Formula; Space group; Method; Result
TlBa2RuO6; #12; r²SCAN; "maximum local magnetic moment 1.58 Bohr magnetons; μ_0M 0.00 T; energy of the lowest non-ferromagnetic order relative to the ferromagnetic state -9 meV per magnetic atom"
BiPtSe; #198; G0W0@r2SCAN; "G0W0 electron lifetime at 2 eV 8.3 fs; single-shot GW inelastic MFP of excited electrons at 2 eV 2.7 nm; single-shot GW inelastic MFP of excited electrons at 5 eV 0.9 nm; hot-hole lifetime at 2 eV (G0W0) 9.8 fs; hole λ_inel (2 eV, G₀W₀) 2.1 nm"
aluminum telluride; #9; AMSET without the carriers' screening of phonons (r2SCAN's bands fitted to HSE06's, with spin-orbit coupling); "POP share of the total hole scattering rate at 600 K (pure crystal) 92 %; p-type power factor anisotropy at 600 K (AMSET, best-axis peak over worst-axis value at the same doping) 8.7; p-type PF_max (AMSET, best axis, 600 K) 11.6 μW/(cm K²); p-type conductivity at p = 10¹⁹ cm⁻³ and 600 K (AMSET) 13 S/cm; AMSET carrier mobility at a p-type doping level of 10¹⁹ cm⁻³ and T = 600 K 8 cm²/(V s)"
bromine trifluoride; #36; the Bethe-Salpeter equation (on r2SCAN's bands); "S_1 exciton binding energy (BSE) 3.162 eV; E(S_1) − E(T_1) 955.7 meV; lowest bright exciton oscillator strength for optimally polarised light 1.42 per nm³; total oscillator strength density of the lowest-lying bright exciton 0.47 per nm³; splitting between the lowest singlet and the first non-dark singlet 45 meV; energy of the first bright exciton relative to the lowest singlet exciton 2227 meV"
NbTe5; Cmcm; vdW-DF3-opt2; "crystallographic density D_x 6.58 g/cm3; E_compound − E_competing phases 65 meV/atom; DOS at E_F 0.53 per eV per atom"
ordered MgGe0.5Si0.5N2; #121; r²SCAN; κ_L along the highest-κ direction at 300 K (r2SCAN, BTE) 85.01 W/mK
Sr2ThO4; #55; a photodiode's simulation (drift-diffusion, with HSE06's gap and AMSET on r2SCAN's bands); "efficiency-bandwidth product 0.00 GHz; QE at 266 nm 0.00 %"
TaNbO2N2; P21; r²SCAN; "crystallographic density D_x 8.64 g/cm3; E_compound − E_competing phases 0 meV/atom; cohesive energy (E_coh) 7.03 eV atom⁻¹"